Calculated properties

La3In3Sc2O12 (space group R3, #146) was studied in SevenNet-l3i5 (machine-learned potential), where its formation energy referenced to the R-3 phases of In3ScO6 and La3ScO6 equals 39.77 meV per atom.